r²SCAN run on LiNdW₂O₈ in I-4 (remark: 4f moments left out) finished: net magnetic moment μ = 0.00 μ_B/atom
r2SCAN+rVV10 run on ThHfO4 in P2/c finished: net magnetic moment μ = 0.00 μ_B/atom
r²SCAN run on V5W16MoSnSb in I4mm finished: net magnetic moment μ = 0.00 μ_B/atom
r²SCAN run on Sc₂Ni₂Sn in P4/mbm finished: net magnetic moment μ = 0.00 μ_B/atom
r2SCAN+U run on Ni₅OF₈ in P-1 finished: net magnetic moment μ = 0.00 μ_B/atom
HSE run on MnGaO₃ in Ibca finished: net magnetic moment μ = 0.00 μ_B/atom
r²SCAN run on Nb₃VO₁₀ in P2₁/c finished: net magnetic moment μ = 0.00 μ_B/atom
r²SCAN run on Ag₂BiCu₄O₈ in C2/m (remark: the magnetic order is undecided) finished: net magnetic moment μ = 0.07 μ_B/atom
r2SCAN+rVV10 run on CuAlS2 in Pmc21 finished: net magnetic moment μ = 0.00 μ_B/atom
r²SCAN run on FeCo₄₇Si₂₃B in P1 finished: net magnetic moment μ = 0.55 μ_B/atom
r²SCAN run on CoNi₂ in P-3m1 finished: net magnetic moment μ = 1.10 μ_B/atom
r²SCAN run on MgGa3Ru4(BO3)8 in R-3 finished: net magnetic moment μ = 0.12 μ_B/atom
r2SCAN+rVV10 run on Ag₂HfI₂Cl₄ in P-1 finished: net magnetic moment μ = 0.00 μ_B/atom
r²SCAN run on ScCoSi in Pnma finished: net magnetic moment μ = 0.00 μ_B/atom
r²SCAN run on La₃Ta₃N₈ in Pc finished: net magnetic moment μ = 0.00 μ_B/atom
r2SCAN+D4 run on CuAlP₂Se₆ in R3 finished: net magnetic moment μ = 0.00 μ_B/atom